Computed values

B6As3PSb2 [#1] / hybrid DFT (HSE06) (remark: doubtful: it includes the strain energy of another functional's geometry) / energy of mixing from B3As2Sb and B3P2Sb in the Imm2 structure: 3.047 meV/atom